formula; system; functional; remark; specific surface energy (mean of both faces) [J/m²]; energy measured from that of the bulk P21/c monoclinic structure [meV per cation]; absolute difference in E_vac between the top and bottom surfaces [eV]
unsupported 8-cation-layer HfO2 (011) slab cleaved from the monoclinic P21/c phase; equilibrium in-plane lattice, per-area values based on the as-cut area, adsorbate-free; r²SCAN+rVV10; not checked against measurements; 1.96; 570.0; 0.01